Compound & Space group & Functional & Excess of the least direct gap over the band gap by HSE06 with spin-orbit coupling [eV] & Narrowing of HSE06's band gap by spin-orbit coupling [eV] \\
\hline
Rb$_{5}$CuAs$_{2}$ & #194 & HSE06 with spin-orbit coupling & 0.13 & 0.01 \\
CuMgCdInTe$_{4}$ & #82 & HSE06 with spin-orbit coupling & 0.00 & 0.25 \\
GaGeSe & #164 & HSE06 with spin-orbit coupling & 0.00 & 0.11 \\
Tl$_{2}$Pb$_{3}$O$_{4}$ & #15 & HSE06 with spin-orbit coupling & 0.05 & 0.07 \\
YAB (YAl$_{3}$(BO$_{3}$)$_{4}$) & #155 & HSE06 with spin-orbit coupling & 0.05 & 0.00 \\
CdI2-type SiS$_{2}$ & - & HSE06 with spin-orbit coupling & 0.63 & 0.00 \\
NaCl-type SnSe & - & HSE06 with spin-orbit coupling & 0.00 & -0.20 \\
SnTe & #62 & HSE06 with spin-orbit coupling & 0.42 & 0.10 \\
HgMo$_{3}$Se$_{6}$ & #12 & HSE06 with spin-orbit coupling & 0.12 & 0.01 \\
ZrI2 & P63/mmc & HSE06 with spin-orbit coupling & 0.82 & 0.04 \\
CdZnMo2N4 & P-3m1 & HSE06 with spin-orbit coupling & 1.40 & 0.00 \\
MgCdZn$_{2}$P$_{4}$ & #4 & HSE06 with spin-orbit coupling & 0.24 & 0.02 \\
2H-GaSb & - & HSE06 with spin-orbit coupling & 0.00 & 0.26 \\
Tl$_{2}$Pb$_{2}$O$_{3}$ & #15 & HSE06 with spin-orbit coupling & 0.23 & 0.06 \\
CuAsSe & #62 & HSE06 with spin-orbit coupling & 0.07 & 0.06 \\